Computed values

RPBE//rev-vdW-DF2 run on surface reaction H2(ad) → 2 H(ad) on Mo(321) with coadsorbed CH2CHCH2 (2.7 nm⁻²), surface cell area 1.11 nm² (remark: not checked against measurements) finished: reaction energy E_rxn, non-interacting separate adsorbates = -1.11 eV
RPBE//rev-vdW-DF2 run on CH3CH2OH(a) → CH2CH2OH(a) + H(a) on the Ru(0001) surface with a preadsorbed chlorine density of 5.9 atoms/nm², surface cell area 1.02 nm² (remark: not checked against measurements) finished: reaction energy E_rxn, non-interacting separate adsorbates = 0.75 eV
rev-vdW-DF2//r²SCAN+rVV10 run on hydroxylated monoclinic ZrO2(001), with 7.5 bridging OH per nm², etch step HBr(g) → Br (on 1 Zr) + H (on 1 O) (HBr splitting its H-Br bond, starting over Zr and O), 1.07 nm² cell (remark: not checked against measurements) finished: product energy relative to the separated reactants = -1.40 eV
optB88-vdW//rev-vdW-DF2 run on SiCl2I(ads) → SiClI(ads) + Cl(ads) on Ti5Si3(0001) with mixed Si/Ti termination (remark: not checked against measurements; the program warned about an electronic state) finished: reaction energy E_rxn, non-interacting separate adsorbates = -1.47 eV
rev-vdW-DF2 run on elementary step AlH(CH3)Cl* → AlH(CH3)* + Cl* on the Al/Cu-terminated η2-CuAl(001) surface, with cell axes ordered b < c < a (remark: this method puts whole depositions too far uphill) finished: reaction energy E_rxn, non-interacting separate adsorbates = 0.05 eV
rev-vdW-DF2 on r²SCAN+rVV10 geometries run on non-crystalline Hf2Si2O5N2, reaction Hf-N + HCl → Hf-Cl + H-N of one molecule with one Hf-N bond, at a typical Hf–N linkage of 2.41 Å, target Hf bonded to 5 O and 3 N, leaving N to 2 Si and 2 Hf, with Hf–N–X angles of 90°, 97° and 129° (remark: the same calculation in r2SCAN+rVV10 missed its lab check on reaction energies; a learned potential made the glass; other bonds change too; the search is unsure in glasses with a metal; the molecule falls apart with no barrier; the attacked bond doesn't fully break) finished: ΔrE relative to the infinitely separated molecule and glass, negative if exoergic = 0.26 eV
rev-vdW-DF2 run on dissociation of adsorbed NiCl into adsorbed Ni and Cl on Al-terminated NiAl(100) (remark: this method puts whole depositions too far uphill) finished: reaction energy E_rxn, non-interacting separate adsorbates = -0.03 eV
optB88-vdW//rev-vdW-DF2 run on the reaction Mo(cyclo[CCHCHCHCH])* → Mo* + cyclo[CCHCHCHCH]* on Mo/Si-terminated tetragonal MoSi2(110) (remark: this method puts whole depositions too far uphill) finished: reaction energy E_rxn, non-interacting separate adsorbates = 1.37 eV
r²SCAN+rVV10//rev-vdW-DF2 run on dissociation of adsorbed CH3OH to adsorbed CH3O and H on Sc/Si-terminated ScSi(010) (unit cell with c < a < b) (remark: not checked against measurements) finished: reaction energy E_rxn, non-interacting separate adsorbates = -1.33 eV
r²SCAN on r²SCAN+rVV10 geometries run on a-SiC:H (42 at.% H, Si40C44H60), reaction Si-C + CH3OH → Si-OCH3 + H-C of one molecule with one Si-C bond, one 1.91 Å Si–C bond chosen for a low transition state, attacked Si bonded to 1 H and 3 C, leaving C bonded to 1 H and 3 Si at 101°, 103° and 131° to the bond (remark: the same calculation in r2SCAN+rVV10 missed its lab check on reaction energies; the glass is a bond-switching model) finished: ΔrE relative to the infinitely separated molecule and glass, negative if exoergic = -0.95 eV
r²SCAN+rVV10//rev-vdW-DF2 run on surface AlH(CH3)2 splitting into AlH(CH3) and CH3, all adsorbed, on Al/Co-terminated CoAl(110) precovered with 6.6 Cl per nm², surface cell area 0.91 nm² (remark: this method puts whole depositions too far uphill; a bond is so stretched that an adsorbate may be little more than its pieces; an adsorbed state may be short-lived; the slab's lower magnetic state isn't used) finished: reaction energy E_rxn, non-interacting separate adsorbates = -0.29 eV
r²SCAN+rVV10 run on uncovered Pt(111) surface, reaction F* + H* → HF (ligand's removal by adsorbed hydrogen; following HF → F* + H*), 1.07 nm² surface cell (remark: not checked against measurements; its electronic state is in doubt) finished: reaction energy ΔEr to the isolated products = -0.14 eV, ΔE(ads. products), pre-desorption reaction energy = -0.38 eV, product desorption energy = 0.24 eV